Calculated properties

| Formula | Space group | Case | Functional | Result | lab value |
|---|---|---|---|---|---|
| Pd2AuHg intermetallic | Fm-3m, no. 225 | (110) facet | r2SCAN meta-GGA | WF 4.82 eV | - |
| BeZnSi2N4 | I-4, no. 82 | - | r2SCAN meta-GGA | hydrogenic donor ionization energy ED 87.0 meV; hydrogenic donor radius 9.2 Å; total (electronic + ionic) dielectric constant ε0 for screening of a point charge 9.0 | - |
| CoCu intermetallic | R-3m, no. 166 | (01-12) facet | r2SCAN meta-GGA | WF 4.84 eV | - |
| MoSeS | P-3m1 | Ge on S's site | the study of a defect (r2SCAN+rVV10, along one configuration coordinate) | full width at half-maximum (FWHM) of the defect-related PL band at 300 K 0.14 eV | - |
| kesterite ZnCu2SiTe4 | - | - | an optimally tuned hybrid with spin-orbit coupling | calculated Eg 1.21 eV | ZnCu2SiTe4 (tetragonal, I-42m): band gap 1.47 eV |
| In2AgSbTe2 | I-4m2, no. 119 | - | HSE06 hybrid DFT | magnetic moment 0.00 μB per atom | - |
| (010) orthorhombic La4310 surface | Cmce, no. 64 | - | RPBE | DFT-RPBE adsorption energy E_ads of O 1.647 eV; RPBE Ead(OOH) 3.02 eV; difference in adsorption energy (O minus OOH) calculated with the RPBE functional -1.37 eV | - |
| Dy4Te3S4 | C2/m | - | r2SCAN meta-GGA | mean atomic volume 27.7 A^3/atom | - |
| titanium nitride (Ti4N) | Pm-3m, no. 221 | - | r2SCAN meta-GGA | mass density 4.74 g cm⁻³; atomization energy per atom 5.52 eV atom⁻¹; electronic DOS g(EF) 0.641 per eV per atom | - |
| Ba3SeO6 | C2/m, no. 12 | - | r2SCAN meta-GGA | mass density 6.15 g cm⁻³; E_hull (compound itself excluded from the hull) 2 meV per atom; atomization energy per atom 4.79 eV atom⁻¹ | - |
| platinum boride (Pt13B2) | P-1, no. 2 | Ni interstitial (Ni_i) | r2SCAN meta-GGA | change in cell volume induced by one extra nickel atom -3.0 Å³; change in the cell's net magnetic moment due to a single nickel interstitial 0.00 μB | - |
| UPt intermetallic | Cmcm, no. 63 | - | r2SCAN meta-GGA | magnetic moment 0.00 μB per atom | saturation moment per atom 0.1 μB (CrB type, approximate, magnetization) |
| lead scandium iodide (PbSc2I2) | R-3m, no. 166 | - | r2SCAN+rVV10 | shear modulus G 15 GPa; modulus of elasticity 37 GPa | - |
| niobium tungsten selenide (Nb3WSe8) | Cm, no. 8 | - | r2SCAN+rVV10 | calculated Eg 0.00 eV | - |
| Mg3ZnTe4 | Pmm2 | (001) surface | r2SCAN+rVV10 | E_surf 0.56 J/m2 | - |
| bismuth scandate | R3c, no. 161 | vacant Sc site (Va_Sc) | the study of a defect (r2SCAN, against HSE06's band edges) | ΔEf of the defect at midgap under optimal growth conditions for its formation 1.04 eV | - |